crystal, symmetry, system, theory, remark, result
HfPdNiAl, P-6m2, -, SevenNet-0 (machine-learned potential), -, ΔEf -0.72 eV per atom
FeCrNa6Si2C2O14, Pm, shear strain of +2.25% between the [010] and [100] directions, PBEsol, not the ground state, total magnetic moment per atom 0.31 μ_B/atom